Relaxed structures from a DFT study of these cases:
- an O vacancy with 2 N in place of 2 O beside it near the interface of orthorhombic Hf0.5Zr0.5O2(100) on amorphous Al2O3
- an O vacancy near the interface of orthorhombic Hf0.5Zr0.5O2(100) on amorphous Al2O3

They can include metastable forms and reference structures, such as a clean host or a free molecule. Learned potentials proposed many of the starting structures, and made any amorphous part.

A periodic cell (Al54Hf25N2O178Zr25, charge +2), relaxed in r2SCAN:
284
Lattice="11.3069 0 0 0.0483 11.343 0 0 0 24.4208" pbc="T T T"
O 6.214 1.567 0.09
O 7.114 3.951 0.057
O 3.639 8.176 0.105
O 7.521 8.699 0.114
O 4.492 10.765 0.085
O 1.424 3.393 0.174
O 4.698 4.463 0.207
O 8.636 6.122 0.166
O 10.081 10.091 0.371
O 8.946 2.166 0.457
O 11.143 6.449 0.511
O 1.805 10.983 0.53
Zr 6.429 11.058 0.897
Zr 4.146 6.371 1.029
Zr 1.907 1.627 1.14
Zr 8.863 4.261 1.138
Zr 11.089 8.325 1.208
Hf 5.539 3.023 1.443
Hf 1.08 5.056 1.398
Hf 3.243 9.725 1.443
Hf 9.859 0.621 1.535
Hf 7.54 7.219 1.493
O 3.783 1.812 1.811
O 8.159 10.941 1.964
O 10.646 4.031 2.064
O 1.528 8.603 2.064
O 5.909 6.191 2.229
O 9.43 7.928 2.415
O 0.392 1.144 2.502
O 2.782 5.643 2.516
O 5.073 10.209 2.466
O 7.293 3.415 2.566
O 6.058 1.21 2.699
O 3.842 8.001 2.733
O 1.616 3.393 2.784
O 8.351 5.675 2.795
O 10.56 10.278 2.852
O 0.351 6.402 3.106
O 7.076 8.537 3.12
O 2.622 10.946 3.115
O 9.366 1.764 3.207
O 4.859 3.941 3.204
Zr 4.329 0.653 3.694
Zr 8.779 9.674 3.69
Zr 11.117 2.906 3.769
Zr 6.565 5.135 3.844
Zr 2.083 7.438 3.77
Hf 7.528 1.852 4.058
Hf 3.05 4.092 4.089
Hf 9.854 6.392 4.059
Hf 5.296 8.667 4.069
Hf 0.779 10.916 4.081
O 3.145 2.03 4.63
O 7.677 11.118 4.632
O 9.956 4.354 4.658
O 5.415 6.622 4.706
O 0.918 8.878 4.662
O 0.113 1.294 5.141
O 2.38 5.828 5.122
O 9.177 8.113 5.095
O 4.652 10.401 5.116
O 6.903 3.545 5.195
O 5.764 1.321 5.365
O 1.268 3.571 5.398
O 8.044 5.863 5.398
O 3.507 8.138 5.375
O 10.32 10.392 5.428
O 8.809 2.037 5.828
O 4.31 4.299 5.84
O 11.087 6.587 5.816
O 2.044 11.108 5.837
O 6.569 8.861 5.85
Zr 1.923 1.815 6.392
Zr 8.7 4.098 6.392
Zr 4.187 6.367 6.372
Zr 10.955 8.65 6.379
Zr 6.461 10.924 6.37
Hf 9.953 0.64 6.707
Hf 5.455 2.882 6.735
Hf 0.921 5.157 6.697
Hf 7.706 7.434 6.719
Hf 3.2 9.724 6.706
O 3.753 1.731 7.306
O 10.53 4.015 7.292
O 6.022 6.318 7.302
O 1.476 8.607 7.335
O 8.283 10.838 7.312
O 2.673 5.688 7.717
O 0.42 1.131 7.762
O 7.222 3.408 7.792
O 9.447 7.98 7.776
O 4.979 10.214 7.785
O 6.102 1.142 8.034
O 1.56 3.42 8.036
O 8.383 5.686 8.007
O 3.851 7.954 7.964
O 10.647 10.193 8.041
O 9.348 1.756 8.49
O 4.858 4.043 8.475
O 0.301 6.343 8.463
O 2.64 10.811 8.508
O 7.106 8.575 8.611
Zr 11.048 2.909 9.032
Zr 6.577 5.166 9.028
Zr 2.041 7.403 8.979
Zr 8.824 9.765 9.036
Zr 4.334 0.595 9.063
Hf 3.043 4.062 9.327
Hf 9.801 6.404 9.339
Hf 5.227 8.614 9.296
Hf 0.769 10.921 9.314
Hf 7.53 1.878 9.397
O 3.157 2.04 9.898
O 5.461 6.631 9.924
O 10.006 4.393 9.97
O 7.641 11.137 10.024
O 1.135 8.938 10.184
O 2.359 5.759 10.25
O 0.087 1.284 10.356
O 6.926 3.595 10.401
O 9.124 8.142 10.426
O 3.506 8.012 10.522
O 4.738 10.268 10.55
O 8.05 5.855 10.593
O 10.281 10.449 10.644
O 5.674 1.381 10.677
O 1.26 3.561 10.71
O 8.821 2.083 11.126
O 2.029 11.149 11.072
O 4.308 4.295 11.191
O 11.03 6.685 11.173
Zr 1.878 1.738 11.545
Zr 4.135 6.3 11.628
Zr 8.629 4.148 11.694
Zr 10.758 8.739 11.722
Hf 2.787 9.441 11.753
Zr 6.525 10.974 11.768
Hf 0.831 5.178 11.872
Hf 7.841 7.304 12.014
O 6.584 8.909 11.958
Hf 10.02 0.79 12.107
Hf 5.363 2.809 12.172
O 10.492 4.209 12.619
O 5.861 6.686 12.572
O 2.353 6.138 12.707
O 8.426 10.978 12.726
O 3.439 2.092 12.755
O 1.234 8.616 12.854
O 0.422 1.698 12.964
O 7.099 3.422 13.003
O 6.027 1.014 13.187
O 8.295 5.706 13.196
O 3.763 8.108 13.158
N 9.336 8.208 13.222
O 10.867 10.468 13.309
Al 5.52 8.279 13.5
O 2.716 10.61 13.623
O 9.467 2.1 13.802
Al 11.014 3.078 13.93
O 1.411 3.997 13.859
O 5.475 10.041 13.94
Al 9.194 9.913 14.037
O 4.441 3.947 14.108
Al 2.06 7.269 14.079
Al 2.934 3.026 14.179
Al 1.117 10.013 14.238
Al 7.931 2.701 14.363
O 0.312 6.467 14.499
Al 6.41 0.142 14.774
Al 10.138 7.447 14.775
Al 3.996 10.528 14.826
Al 7.796 5.683 14.888
O 6.044 6.05 15.036
Al 4.452 5.261 15.239
N 6.023 7.588 15.154
O 7.914 10.404 15.232
O 2.797 5.968 15.275
O 1.666 8.543 15.28
O 7.179 1.602 15.419
Al 0.996 5.05 15.412
O 2.361 2.219 15.538
O 8.16 4.063 15.48
O 10.266 9.112 15.481
O 10.874 3.889 15.587
O 0.867 11.069 15.69
O 4.962 0.301 15.821
O 8.992 6.598 15.808
O 3.421 9.907 16.361
Al 1.657 1.062 16.541
Al 9.465 3.898 16.718
Al 11.188 10.003 16.702
Al 2.366 8.653 16.922
O 4.447 4.893 16.966
Al 6.345 7.977 16.963
Al 8.343 10.206 16.951
Al 7.387 1.883 17.12
O 1.258 5.235 17.228
O 9.132 2.251 17.32
O 8.011 8.554 17.415
Al 4.411 11.028 17.419
O 6.809 6.32 17.515
O 9.912 10.867 17.494
Al 2.98 5.662 17.601
O 7.355 0.19 17.701
O 5.458 9.32 17.715
O 2.814 0.601 17.811
O 0.493 1.442 17.806
O 6.473 3.136 17.772
Al 8.695 6.828 17.758
O 3.199 7.385 17.762
Al 5.981 4.766 17.898
O 0.915 9.189 17.861
O 9.196 5.032 18.031
Al 10.142 1.148 18.318
O 10.453 7.171 18.266
Al 0.279 5.836 18.616
O 5.104 0.137 18.992
Al 1.703 1.08 19.184
Al 0.166 8.324 19.323
Al 7.005 0.055 19.425
O 3.205 5.341 19.365
O 1.327 6.975 19.487
Al 5.112 9.233 19.453
O 5.908 4.876 19.663
O 8.091 6.758 19.731
O 10.257 2.143 19.824
O 1.753 2.834 19.764
Al 3.164 7.263 19.796
O 5.1 7.489 19.811
O 3.33 9.205 19.794
O 8.885 0.185 19.939
O 10.955 4.756 19.86
Al 9.131 5.099 20.017
O 0.588 11.179 19.966
O 9.923 8.877 20.161
O 6.863 1.585 20.305
O 4.515 2.778 20.307
O 8.154 3.685 20.319
Al 3.136 3.855 20.274
Al 6.377 6.418 20.297
O 6.538 9.955 20.295
Al 4.524 1.022 20.41
Al 0.168 3.202 20.446
O 2.834 0.527 20.487
Al 6.32 3.338 20.5
Al 8.651 1.974 20.634
Al 2.15 10.223 20.724
Al 10.324 10.575 20.655
O 0.923 8.928 20.974
Al 8.974 7.677 21.155
O 9.358 5.971 21.617
O 3.116 7.168 21.796
O 5.074 0.253 21.931
O 2.589 4.286 21.954
O 6.446 6.221 22.05
O 7.792 8.681 22.041
Al 6.389 10.246 22.052
O 0.278 2.759 22.151
O 6.273 3.466 22.297
O 8.783 2.043 22.395
O 0.515 6.365 22.438
Al 0.322 8.123 22.412
O 2.842 10.092 22.405
O 10.338 10.571 22.402
Al 2.174 5.904 22.623
O 5.353 8.879 22.554
Al 3.654 8.555 22.795
Al 1.858 2.978 22.933
O 9.916 7.991 22.921
Al 3.706 0.14 23.073
Al 6.622 7.744 23.091
Al 10.104 6.001 23.31
O 2.78 1.584 23.393
Al 7.356 2.455 23.431
Al 10.223 2.471 23.41
Al 6.068 4.949 23.383
Al 8.874 9.579 23.399
O 7.471 10.866 23.351
O 10.065 4.22 23.793
O 0.844 8.95 23.841
Al 0.266 10.688 23.82
O 11.153 1.107 24.251
O 5.94 6.657 24.317
O 2.426 5.829 24.363

A periodic cell (Al54Hf25N2O178Zr25, charge +1, net moment 1 μB), relaxed in r2SCAN:
284
Lattice="11.3069 0 0 0.0483 11.343 0 0 0 24.4208" pbc="T T T"
O 7.111 3.946 0.029
O 6.198 1.576 0.075
O 3.636 8.171 0.116
O 7.532 8.682 0.119
O 4.489 10.767 0.087
O 1.401 3.391 0.153
O 4.691 4.463 0.207
O 8.628 6.111 0.158
O 10.089 10.076 0.382
O 8.966 2.165 0.476
O 11.136 6.437 0.502
O 1.807 10.98 0.531
Zr 6.424 11.075 0.911
Zr 4.141 6.37 1.044
Zr 1.905 1.632 1.134
Zr 8.859 4.247 1.134
Zr 11.095 8.305 1.221
Hf 5.535 3.024 1.445
Hf 1.077 5.051 1.4
Hf 3.246 9.726 1.449
Hf 9.865 0.612 1.542
Hf 7.542 7.205 1.502
O 3.782 1.811 1.801
O 8.16 10.938 1.959
O 10.645 4.032 2.06
O 1.535 8.6 2.065
O 5.91 6.173 2.23
O 9.431 7.916 2.411
O 0.401 1.135 2.497
O 2.783 5.635 2.519
O 5.077 10.206 2.465
O 7.293 3.409 2.55
O 6.057 1.208 2.691
O 3.845 7.994 2.735
O 1.621 3.389 2.775
O 8.355 5.663 2.792
O 10.555 10.275 2.861
O 0.356 6.405 3.087
O 7.076 8.533 3.102
O 2.629 10.94 3.114
O 9.373 1.763 3.206
O 4.859 3.931 3.208
Zr 4.331 0.646 3.702
Zr 8.777 9.665 3.693
Zr 11.127 2.894 3.771
Zr 2.088 7.434 3.779
Zr 6.567 5.129 3.855
Hf 7.537 1.846 4.058
Hf 3.054 4.086 4.099
Hf 9.864 6.376 4.06
Hf 5.303 8.66 4.072
Hf 0.787 10.902 4.086
O 3.15 2.025 4.623
O 0.916 8.865 4.644
O 7.69 11.122 4.621
O 9.977 4.342 4.659
O 5.423 6.619 4.704
O 0.117 1.28 5.127
O 2.387 5.826 5.125
O 9.185 8.098 5.077
O 4.657 10.396 5.115
O 6.909 3.533 5.182
O 5.77 1.313 5.363
O 1.275 3.558 5.397
O 8.062 5.837 5.386
O 3.525 8.133 5.387
O 10.331 10.379 5.436
O 8.816 2.032 5.825
O 4.316 4.3 5.845
O 11.106 6.577 5.804
O 6.594 8.865 5.8
O 2.059 11.089 5.829
Zr 1.913 1.791 6.393
Zr 8.715 4.087 6.4
Zr 4.192 6.376 6.402
Zr 10.963 8.642 6.39
Zr 6.47 10.915 6.374
Hf 9.944 0.618 6.721
Hf 5.461 2.88 6.729
Hf 0.945 5.157 6.704
Hf 7.719 7.431 6.692
Hf 3.232 9.712 6.729
O 3.75 1.728 7.296
O 10.547 4.025 7.315
O 6.035 6.279 7.271
O 1.499 8.61 7.298
O 8.265 10.842 7.312
O 0.409 1.123 7.739
O 2.701 5.671 7.721
O 9.469 7.956 7.733
O 7.214 3.429 7.764
O 5.014 10.216 7.798
O 6.106 1.176 8.04
O 1.584 3.397 8.031
O 8.401 5.672 8.007
O 3.868 7.974 8.026
O 10.575 10.216 8.057
O 0.351 6.309 8.446
O 9.349 1.816 8.476
O 4.87 3.99 8.511
O 7.105 8.525 8.457
O 2.638 10.823 8.489
Zr 4.346 0.593 9.032
Zr 11.064 2.888 9.032
Zr 6.578 5.178 9.022
Zr 2.058 7.434 9.001
Zr 8.756 9.753 9.093
Hf 3.054 4.016 9.335
Hf 9.839 6.43 9.297
Hf 0.778 10.806 9.298
Hf 7.55 1.923 9.397
Hf 5.34 8.591 9.41
O 3.167 1.986 9.934
O 5.347 6.558 9.894
O 0.847 8.824 9.92
O 7.687 11.259 9.979
O 10.138 4.441 10.066
O 2.407 5.742 10.248
O 0.095 1.196 10.31
O 9.224 8.128 10.349
O 7.019 3.651 10.37
O 4.675 10.335 10.506
O 8.082 5.899 10.586
O 5.703 1.39 10.738
O 1.279 3.465 10.662
O 3.434 8.053 10.681
O 10.223 10.463 10.709
O 6.83 8.983 11.01
O 8.884 2.151 11.139
O 11.038 6.712 11.132
O 2.018 10.923 11.136
O 4.325 4.262 11.293
Zr 1.81 1.567 11.493
Hf 0.707 5.128 11.672
Zr 4.019 6.271 11.676
Zr 10.866 8.753 11.688
Zr 6.47 10.908 11.698
Zr 8.592 4.211 11.75
Hf 7.83 7.404 11.919
Hf 9.951 0.771 12.097
Hf 3.289 9.544 12.076
Hf 5.256 2.723 12.261
O 5.833 7.047 12.363
O 3.34 1.948 12.734
O 10.539 4.255 12.719
O 2.191 5.826 12.771
O 1.306 8.585 12.823
O 8.343 10.961 12.754
O 0.332 1.718 12.921
O 7.024 3.353 12.967
O 5.134 9.704 13.102
O 8.105 5.755 13.206
N 9.334 8.195 13.182
O 5.871 0.849 13.283
O 10.836 10.44 13.333
O 3.61 7.713 13.43
O 2.629 10.601 13.71
Al 5.331 7.963 13.802
O 9.363 2.184 13.876
Al 10.936 3.065 14.024
Al 9.186 9.872 14.021
Al 1.956 7.125 14.093
Al 1.062 9.887 14.22
Al 2.894 2.679 14.279
O 4.354 3.627 14.261
Al 7.852 2.896 14.432
O 1.396 3.566 14.465
O 0.249 6.413 14.574
O 5.628 6.008 14.703
Al 6.561 0.261 14.806
Al 10.054 7.374 14.764
Al 7.44 6.011 14.925
Al 3.72 11.069 14.965
N 6.585 8.014 15.111
Al 4.307 5.066 15.239
O 7.961 10.494 15.249
O 1.608 8.469 15.298
O 2.844 1.312 15.351
O 2.669 5.818 15.388
O 7.097 1.759 15.477
O 7.858 4.282 15.517
Al 0.891 4.992 15.532
O 10.164 9.053 15.513
O 10.642 4.018 15.616
O 0.771 10.971 15.694
O 5.229 11.324 15.836
O 8.943 6.572 15.868
O 3.263 10.06 16.383
Al 1.734 0.766 16.594
Al 9.233 4.135 16.663
Al 11.103 9.929 16.71
Al 6.392 8.086 16.948
Al 2.317 8.677 16.905
O 4.396 4.82 16.992
Al 8.357 10.277 16.98
Al 7.358 1.948 17.189
O 9.088 2.397 17.236
O 1.19 5.164 17.327
O 6.718 6.378 17.396
Al 2.928 5.67 17.543
O 8.018 8.646 17.521
Al 4.461 10.912 17.48
O 9.926 10.967 17.495
O 0.599 1.502 17.707
O 3.138 7.397 17.738
O 7.381 0.247 17.754
Al 8.668 6.88 17.783
O 5.362 9.277 17.753
O 2.879 0.592 17.923
O 6.429 3.151 17.907
Al 5.946 4.806 17.888
O 0.863 9.182 17.88
Al 10.216 1.331 18.09
O 9.009 5.088 18.106
O 10.429 7.144 18.319
Al 0.266 5.822 18.692
O 5.124 0.108 19.022
Al 1.736 1.099 19.231
O 3.173 5.353 19.343
Al 0.149 8.324 19.355
Al 7.008 0.022 19.484
O 1.3 6.973 19.536
Al 5.069 9.213 19.512
O 10.211 2.063 19.729
O 5.912 4.926 19.656
O 8.017 6.825 19.737
O 1.708 2.841 19.773
Al 3.13 7.247 19.801
O 5.037 7.477 19.841
O 3.289 9.21 19.798
O 10.876 4.707 19.856
Al 9.059 5.102 20.015
O 0.609 11.205 19.978
O 8.762 0.111 20.151
O 9.914 8.898 20.162
O 6.797 1.583 20.313
O 4.484 2.799 20.277
O 8.146 3.647 20.327
Al 3.099 3.872 20.263
Al 6.339 6.452 20.334
O 6.504 9.908 20.314
Al 4.559 1.041 20.426
Al 0.094 3.152 20.424
Al 6.3 3.353 20.442
O 2.857 0.549 20.545
Al 8.609 1.919 20.638
Al 2.139 10.24 20.747
Al 10.313 10.602 20.668
O 0.908 8.943 20.987
Al 8.948 7.705 21.148
O 9.322 5.99 21.594
O 3.094 7.162 21.809
O 5.09 0.249 21.948
O 2.548 4.281 21.947
O 0.23 2.713 22.125
O 6.436 6.235 22.071
O 7.782 8.7 22.059
Al 6.4 10.23 22.074
O 6.231 3.488 22.26
O 8.751 2.042 22.401
O 0.493 6.362 22.429
Al 0.309 8.125 22.42
O 2.842 10.085 22.417
O 10.369 10.565 22.418
Al 2.15 5.898 22.633
O 5.344 8.87 22.569
Al 3.644 8.545 22.809
Al 1.816 2.958 22.911
O 9.903 7.99 22.915
Al 3.704 0.141 23.071
Al 6.623 7.749 23.12
Al 10.082 5.997 23.3
O 2.764 1.582 23.384
Al 7.297 2.47 23.384
Al 10.192 2.454 23.423
Al 6.049 4.955 23.385
Al 8.878 9.578 23.419
O 7.471 10.861 23.378
O 10.05 4.213 23.77
Al 0.276 10.677 23.834
O 0.847 8.933 23.851
O 11.152 1.098 24.252
O 5.93 6.657 24.33
O 2.419 5.828 24.367

A periodic cell (Al54Hf25N2O178Zr25), relaxed in r2SCAN:
284
Lattice="11.3069 0 0 0.0483 11.343 0 0 0 24.4208" pbc="T T T"
O 6.193 1.588 0.091
O 7.107 3.969 0.066
O 3.616 8.19 0.095
O 7.522 8.687 0.081
O 4.486 10.766 0.079
O 1.42 3.405 0.189
O 4.684 4.479 0.207
O 8.627 6.121 0.167
O 10.072 10.087 0.366
O 8.928 2.17 0.462
O 11.13 6.46 0.512
O 1.812 10.993 0.499
Zr 6.413 11.095 0.93
Zr 4.141 6.394 1.04
Zr 1.911 1.636 1.15
Zr 8.859 4.266 1.165
Zr 11.091 8.334 1.22
Hf 1.078 5.073 1.424
Hf 3.246 9.736 1.45
Hf 9.86 0.622 1.545
Hf 5.537 3.049 1.455
Hf 7.541 7.226 1.49
O 3.789 1.829 1.79
O 8.16 10.946 1.94
O 10.652 4.035 2.059
O 1.539 8.612 2.054
O 5.922 6.177 2.214
O 9.437 7.932 2.402
O 0.404 1.146 2.493
O 2.798 5.649 2.525
O 5.082 10.223 2.453
O 7.304 3.425 2.562
O 6.064 1.224 2.69
O 3.857 8.011 2.717
O 1.625 3.408 2.79
O 8.363 5.688 2.791
O 10.561 10.288 2.844
O 0.372 6.412 3.09
O 7.085 8.556 3.079
O 2.633 10.97 3.087
O 9.381 1.78 3.192
O 4.87 3.947 3.209
Zr 4.344 0.665 3.71
Zr 8.79 9.673 3.698
Zr 11.141 2.906 3.785
Zr 2.107 7.449 3.783
Zr 6.581 5.15 3.864
Hf 7.549 1.869 4.068
Hf 3.067 4.106 4.111
Hf 9.88 6.39 4.069
Hf 5.321 8.678 4.072
Hf 0.796 10.917 4.087
O 3.168 2.045 4.608
O 9.993 4.358 4.646
O 0.937 8.88 4.63
O 7.711 11.142 4.598
O 5.44 6.642 4.688
O 0.134 1.296 5.121
O 2.405 5.849 5.131
O 9.209 8.115 5.07
O 4.678 10.414 5.098
O 6.929 3.557 5.183
O 5.794 1.334 5.353
O 1.305 3.573 5.406
O 8.088 5.852 5.374
O 3.546 8.152 5.368
O 10.361 10.392 5.421
O 8.838 2.048 5.809
O 4.342 4.327 5.831
O 11.129 6.588 5.803
O 6.624 8.882 5.767
O 2.087 11.108 5.796
Zr 1.942 1.806 6.403
Zr 8.751 4.107 6.41
Zr 4.216 6.402 6.407
Zr 10.997 8.658 6.401
Zr 6.504 10.934 6.371
Hf 9.967 0.634 6.723
Hf 5.487 2.91 6.73
Hf 0.981 5.176 6.724
Hf 7.754 7.451 6.69
Hf 3.257 9.736 6.723
O 3.784 1.756 7.264
O 10.591 4.036 7.29
O 6.064 6.292 7.253
O 1.532 8.631 7.294
O 8.302 10.844 7.28
O 0.445 1.13 7.723
O 2.747 5.692 7.731
O 9.51 7.959 7.72
O 7.248 3.454 7.757
O 5.048 10.241 7.77
O 6.143 1.198 8.009
O 1.622 3.423 8.048
O 8.441 5.695 7.979
O 3.914 7.996 8.004
O 10.601 10.222 8.037
O 9.394 1.834 8.444
O 0.405 6.319 8.449
O 7.138 8.549 8.408
O 2.674 10.858 8.435
O 4.893 4.023 8.495
Zr 4.387 0.628 9.021
Zr 11.116 2.897 9.043
Zr 6.609 5.213 9.012
Zr 2.127 7.449 9.029
Zr 8.788 9.732 9.092
Hf 9.906 6.408 9.302
Hf 0.817 10.804 9.281
Hf 7.59 1.946 9.375
Hf 3.093 4.056 9.379
Hf 5.371 8.659 9.405
O 3.207 2.016 9.912
O 5.428 6.629 9.912
O 0.877 8.8 9.913
O 7.751 11.281 9.905
O 10.088 4.407 9.975
O 0.155 1.207 10.292
O 2.453 5.786 10.277
O 9.322 8.113 10.33
O 7.011 3.666 10.353
O 8.094 5.928 10.517
O 4.755 10.411 10.456
O 5.76 1.442 10.692
O 1.325 3.499 10.711
O 3.51 8.146 10.664
O 10.307 10.437 10.692
O 6.926 9.008 10.921
O 2.081 10.916 11.008
O 8.905 2.129 11.107
O 11.084 6.636 11.221
O 4.393 4.351 11.263
Zr 1.907 1.512 11.508
Zr 6.557 10.977 11.65
Zr 8.639 4.22 11.652
Zr 4.093 6.391 11.668
Zr 10.962 8.729 11.702
Hf 0.843 5.091 11.877
Hf 7.897 7.434 11.864
Hf 10.037 0.76 12.051
Hf 5.341 2.8 12.238
Hf 3.368 9.704 12.177
O 5.955 7.095 12.488
O 10.459 4.188 12.649
O 3.41 2.086 12.681
O 2.329 6.09 12.739
O 8.423 10.969 12.66
O 0.436 1.711 12.882
O 1.357 8.664 12.898
O 7.148 3.361 12.975
O 5.337 9.806 12.959
O 8.263 5.735 13.078
O 5.981 0.933 13.219
N 9.345 8.241 13.159
O 10.897 10.491 13.335
O 3.704 7.897 13.395
O 2.651 10.848 13.576
O 1.364 4.027 13.799
Al 5.397 8.189 13.753
O 9.517 1.987 13.864
Al 11.019 3.037 13.911
Al 9.232 9.94 13.973
Al 2.839 2.994 14.084
O 4.398 3.781 14.132
Al 2.068 7.302 14.111
Al 1.22 10.09 14.227
Al 7.986 2.658 14.334
O 0.336 6.528 14.598
Al 10.098 7.445 14.717
Al 6.415 0.206 14.772
Al 7.731 5.584 14.764
O 6.036 5.786 14.871
Al 4.513 5.125 15.232
O 7.934 10.481 15.164
O 7.094 1.677 15.419
O 8.249 4.017 15.43
Al 1.011 5.033 15.411
O 2.8 5.849 15.363
N 5.81 8.436 15.418
O 1.829 8.644 15.367
O 2.152 2.306 15.452
O 10.23 9.092 15.477
O 10.917 3.838 15.588
O 8.927 6.565 15.707
O 0.858 11.084 15.741
O 5.198 11.341 16.003
Al 4.886 9.608 16.315
Al 1.463 1.206 16.507
Al 9.502 3.844 16.688
Al 11.147 9.997 16.676
Al 6.512 7.831 16.945
Al 8.343 10.16 16.885
O 4.46 4.847 16.993
Al 7.383 1.857 17.114
Al 2.293 8.732 17.079
O 3.374 10.096 17.053
O 9.099 2.226 17.341
O 1.226 5.206 17.252
O 8.126 8.483 17.369
Al 4.138 0.318 17.464
Al 2.968 5.67 17.491
O 6.89 6.202 17.471
O 9.872 10.844 17.48
Al 8.772 6.742 17.647
O 7.365 0.151 17.685
O 2.729 1.208 17.778
O 0.354 1.431 17.846
O 6.412 3.043 17.813
O 3.145 7.392 17.783
Al 5.987 4.702 17.883
O 5.614 9.082 17.867
O 0.802 9.209 17.921
O 9.242 4.982 18
O 10.447 7.127 18.264
Al 10.026 1.086 18.389
Al 0.279 5.804 18.634
O 5.082 0.326 18.924
Al 1.588 1.183 19.207
O 3.151 5.339 19.325
Al 0.09 8.297 19.336
Al 6.94 0.077 19.388
O 1.275 6.976 19.528
Al 5.053 9.129 19.511
O 5.884 4.848 19.647
O 8.053 6.723 19.744
O 1.678 2.879 19.836
Al 3.108 7.208 19.804
O 3.29 9.159 19.849
O 8.875 0.197 19.899
O 10.214 2.163 19.864
O 10.912 4.783 19.906
O 5.037 7.411 19.891
Al 9.094 5.11 20.026
O 0.542 11.22 19.994
O 9.857 8.869 20.152
O 6.844 1.576 20.343
O 8.117 3.692 20.321
Al 3.089 3.888 20.278
Al 6.354 6.373 20.314
O 6.405 10.025 20.291
O 2.805 0.505 20.369
Al 4.477 1.05 20.431
O 4.464 2.8 20.353
Al 0.095 3.237 20.505
Al 6.286 3.331 20.518
Al 8.617 1.986 20.657
Al 2.102 10.229 20.704
Al 10.296 10.556 20.661
O 0.844 8.96 20.97
Al 8.922 7.668 21.161
O 9.317 5.967 21.639
O 3.056 7.175 21.814
O 5.007 0.279 21.943
O 2.558 4.315 21.968
O 7.737 8.701 22.003
O 6.428 6.214 22.065
Al 6.331 10.277 22.062
O 0.246 2.773 22.19
O 6.257 3.473 22.31
O 8.761 2.052 22.41
O 0.476 6.367 22.447
Al 0.28 8.123 22.409
O 2.795 10.119 22.389
O 10.288 10.587 22.404
O 5.306 8.889 22.538
Al 2.136 5.919 22.654
Al 3.604 8.572 22.788
Al 1.833 3.004 22.947
O 9.871 8.006 22.899
Al 3.658 0.143 23.104
Al 6.588 7.762 23.082
Al 10.073 6 23.327
O 7.434 10.875 23.344
O 2.753 1.603 23.367
Al 10.197 2.473 23.438
Al 6.051 4.96 23.401
Al 8.841 9.589 23.397
Al 7.344 2.472 23.453
O 10.043 4.221 23.802
O 0.821 8.954 23.823
Al 0.245 10.691 23.816
O 11.135 1.105 24.254
O 5.917 6.681 24.316
O 2.409 5.846 24.384
